Calculated properties

Crystal	System	Method	Remark	Result
pyridine adsorbed on bare monoclinic ZrO2(001)	coverage 0.93 per nm², intact	r2SCAN+rVV10	the surface is metastable, as it has a lower form; a bond of the surface opens	E_def(surface) 0.30 eV; ΔE_def of the adsorbate 0.03 eV; interaction term of the adsorption energy, with adsorbate and surface in their deformed geometries -2.33 eV; E_ads,nl (nonlocal dispersion part of the adsorption energy) -0.38 eV
MgCp2 adsorbed on bare GaAs(110)	coverage 0.74 per nm², intact	r2SCAN+rVV10	partly dissociated, with a bond stretched by over 18%	E_def(surface) 0.59 eV; ΔE_def of the adsorbate 1.75 eV; interaction term of the adsorption energy, with adsorbate and surface in their deformed geometries -3.31 eV; E_ads,nl (nonlocal dispersion part of the adsorption energy) -0.52 eV
RuCp2 adsorbed on bare Ge(111), with adatoms and rest atoms (2×2)	coverage 0.60 per nm², intact	r2SCAN+rVV10	-	E_def(surface) 0.08 eV; ΔE_def of the adsorbate 0.30 eV; interaction term of the adsorption energy, with adsorbate and surface in their deformed geometries -1.11 eV; E_ads,nl (nonlocal dispersion part of the adsorption energy) -0.41 eV
CO2/InP(110) adsorption system with a bare substrate	coverage 0.68 per nm², intact	r2SCAN+rVV10	-	E_def(surface) 0.01 eV; ΔE_def of the adsorbate 0.00 eV; interaction term of the adsorption energy, with adsorbate and surface in their deformed geometries -0.40 eV; E_ads,nl (nonlocal dispersion part of the adsorption energy) -0.16 eV; ΔZPE of adsorption 0.02 eV; largest harmonic wavenumber of the adsorbed species 2382 cm⁻¹
N2 adsorbate on the clean (111) surface of nickel	coverage 1.20 per nm², intact	r2SCAN+rVV10	-	E_def(surface) 0.10 eV; ΔE_def of the adsorbate 0.02 eV; interaction term of the adsorption energy, with adsorbate and surface in their deformed geometries -0.69 eV; E_ads,nl (nonlocal dispersion part of the adsorption energy) -0.15 eV; ΔZPE of adsorption 0.05 eV; largest harmonic wavenumber of the adsorbed species 2237 cm⁻¹
adsorbed acacH (enol) on the bare TiC(100) surface	coverage 0.82 per nm², intact	r2SCAN+rVV10	a bond of the surface opens	E_def(surface) 2.33 eV; ΔE_def of the adsorbate 4.83 eV; interaction term of the adsorption energy, with adsorbate and surface in their deformed geometries -8.33 eV; E_ads,nl (nonlocal dispersion part of the adsorption energy) -0.55 eV
ZrCp(NMe2)3 adsorbed on fluorinated bixbyite Y2O3(111), with 3.1 bridging F per nm²	coverage 0.52 per nm², intact	r2SCAN+rVV10	-	E_def(surface) 0.70 eV; ΔE_def of the adsorbate 1.74 eV; interaction term of the adsorption energy, with adsorbate and surface in their deformed geometries -4.58 eV; E_ads,nl (nonlocal dispersion part of the adsorption energy) -1.02 eV
PH3 on clean amorphous Al2O3	coverage 0.90 per nm², intact	r2SCAN+rVV10	one small patch, and a learned potential made the glass	E_def(surface) 0.29 eV; ΔE_def of the adsorbate 0.08 eV; interaction term of the adsorption energy, with adsorbate and surface in their deformed geometries -1.22 eV; E_ads,nl (nonlocal dispersion part of the adsorption energy) -0.18 eV; ΔZPE of adsorption 0.09 eV; largest harmonic wavenumber of the adsorbed species 2493 cm⁻¹
SiMe3Cl adsorbed on TiN(111), with a full layer of F in the places of the next N	coverage 1.08 per nm², intact	r2SCAN+rVV10	an idealized termination; at best metastable, as a reacted form is lower in r2SCAN+rVV10	E_def(surface) 0.01 eV; ΔE_def of the adsorbate 0.00 eV; interaction term of the adsorption energy, with adsorbate and surface in their deformed geometries -0.36 eV; E_ads,nl (nonlocal dispersion part of the adsorption energy) -0.30 eV